DFT results

Q: What does DFT-LDA give for the (010) surface of WMo [Cmmm] (9.0 Å film)?
A: The electronic DOS in a window of about ±0.2 eV centered on the Fermi energy is 0.923 states/eV per atom.

Task: estimate the DFT-LDA result for aluminum arsenide (AlAs).
Answer: ω_max(Γ) of the simulation cell 389.4 cm⁻¹

Task: estimate the hybrid DFT (HSE06) result for the (110) surface of anatase (titanium dioxide) (6.7 Å thick).
Answer: computed smallest valence-to-conduction band gap at the same k-point 3.674 eV
When bulk TiO2 (anatase, I41/amd) is measured, the smallest direct gap is 3.5 eV.

Task: estimate the DFT (PBE) result for v_Li^× (site 1 of 2) in hexagonal Co3Li2NbO8 [No. 186] (simulation box of 28 atoms).
Answer: mean outward relaxation of the nearest neighbours around the defect 0.033 angstrom and maximum atomic displacement in the host lattice 0.064 angstrom

Q: What does revPBE+D3(BJ) give for the (11-20) surface of rhombohedral Ag2BrCl3Li2 [No. 160] (9.5 Å thick)?
A: The computed smallest valence-to-conduction band gap at the same k-point is 2.655 eV.

Q: What does DFT (PBE) give for HfMo2 [Fd-3m]?
A: The electronic DOS in a window of about ±0.4 eV centered on the Fermi energy is 0.561 states/eV per atom.

Task: estimate the PW91 result for trigonal Co2NiSi6 [No. 164].
Answer: electronic DOS in a window of about ±0.4 eV centered on the Fermi energy 0.232 states/eV per atom

Q: What does HSE06@PBE give for v_Te^× in tetragonal Ag4Na4SSeTe2 [No. 107] (simulation box of 24 atoms)?
A: The computed largest eigenvalue gap in the neighborhood of the Fermi level is 1.101 eV and the computed energy gap between occupied and unoccupied states is 1.101 eV.

Q: What does r2SCAN+D3(BJ)-ATM give for the (100) surface of tetragonal GaIn4Sb5 [No. 119] (7.0 Å thick) (remark: doubtful: it includes the strain energy of another functional's geometry)?
A: The surface energy is 0.58 J/m2.

Task: estimate the PBE+D3(BJ) result for a 2D form of monoclinic MoS3Se3W2 [No. 8] (2L).
Answer: ⟨dNN⟩ 2.445 angstrom, geometric thickness (center to center of the outermost atoms) 9.697 angstrom and mean interlayer distance 6.260 angstrom

Q: What does rSCAN give for O_i^× in trigonal Al3BGa2N6 [No. 157] (pure-element reservoirs, 36-atom supercell) (remark: doubtful: it includes the strain energy of another functional's geometry)?
A: The formation enthalpy is 1.36 eV.

Task: estimate the r2SCAN+SOC result for a neutral W vacancy in WMoO2S2 [P-6m2] (24-atom cell).
Answer: electronic DOS in a window of about ±0.4 eV centered on the Fermi energy 0.324 states/eV per atom

Q: What does rev-vdW-DF2 give for the (100) surface of orthorhombic Si2TiZr [No. 31] (3.7 Å thick)?
A: The computed band-gap energy is 0.00 eV.

Q: What does DFT (r2SCAN) give for rhombohedral GaLaO3 [No. 167]?
A: The formation energy per atom is -2.97 eV atom⁻¹.

Q: What does HSE06@PBE give for orthorhombic Al5LiO8 [No. 53]?
A: The computed largest eigenvalue gap in the neighborhood of the Fermi level is 6.948 eV and the computed energy gap between occupied and unoccupied states is 6.948 eV.

Task: estimate the DFT (PBEsol) result for v_Zn^× (site 1 of 2) in trigonal Cd3MgO8Zn4 [No. 156] (pure-element reservoirs, 32-atom supercell).
Answer: formation enthalpy 5.53 eV

Task: estimate the RPBE result for the (110) surface of orthorhombic AlHf3N [No. 63] (6.3 Å thick).
Answer: electronic DOS in a window of about ±0.2 eV centered on the Fermi energy 0.951 states/eV per atom

Task: estimate the DFT (PBE) result for K3NaSe2 [P-4m2].
Answer: bulk modulus 18 GPa

Task: estimate the DFT (PBE) result for the (110) surface of 3C-silicon carbide [No. 216] (film thickness: 7.7 Å, termination: H).
Answer: electron affinity (EA) 3.09 eV

Q: What does DFT (PBE) give for the (11-20) surface of TaSiC2 [R3m] (6.4 Å film)?
A: The electron affinity (EA) is 3.83 eV.

Task: estimate the SevenNet-l3i5 (machine-learned potential) result for Sn substituting for Al in wurtzite AlN [P63mc] (1 in 24).
Answer: energy of substitution 4.24 eV

Q: What does DFT (PBEsol) give for the (010) surface of orthorhombic CoFe2 [No. 69] (9.9 Å thick)?
A: The E_vac − EF is 5.00 eV.

Task: estimate the DFT-LDA result for orthorhombic CoNi2Si6 [No. 71].
Answer: electronic DOS in a window of about ±0.4 eV centered on the Fermi energy 0.177 states/eV per atom

Q: What does DFT (PBEsol) give for cubic AlPdZn [No. 216]?
A: The electronic DOS in a window of about ±0.2 eV centered on the Fermi energy is 0.404 states/eV per atom and the average vF is 10.31 10⁵ m/s.

Task: estimate the DFT (PBEsol) result for orthorhombic FeNi4Pd2Pt [No. 25] (biaxially strained by -0.5% in the (010) plane (tetragonal {100})).
Answer: lattice parameter a 3.675 angstrom, unit-cell edge length b 3.733 angstrom and length of lattice vector c 7.124 angstrom

Q: What does DFT (PBEsol) give for hexagonal Ba2Cl2PRb [No. 187]?
A: The average volume per atom is 34.7 Å³/atom.

Task: estimate the DFT (PBEsol) result for monoclinic GeN4SiSn [No. 11] (remark: doubtful).
Answer: directionally averaged hole effective mass (harmonic mean) 1.759 m₀

Task: estimate the PET-OMat-S (machine-learned potential) result for the (11-20) surface of trigonal Al3AsNP [No. 156] (7.3 Å thick).
Answer: surface energy 0.33 J/m2

Q: What does PET-MAD-S 1.6 (machine-learned potential) give for Ag_Mg (site 2 of 3) in monoclinic AsMg3P [No. 6] (sublattice concentration 1/18)?
A: The energy of substitution is 1.70 eV.

Q: What does DFT-LDA give for v_Se^× in scheelite-type calcium selenate (simulation box of 24 atoms)?
A: The total spin magnetic moment of the cell is 2 μB and the maximum local spin moment is 0.537 μB.

Task: estimate the DFT (PBE) result for v_Ta^× in cubic Nb3Ta [No. 225] (simulation box of 32 atoms).
Answer: mean outward relaxation of the nearest neighbours around the defect -0.148 angstrom and maximum atomic displacement in the host lattice 0.148 angstrom

Task: estimate the DFT (PBEsol) result for the (100) surface of FeCo2Pd2 [C2/m] (10.9 Å film).
Answer: net magnetization 1.43 Bohr magnetons per atom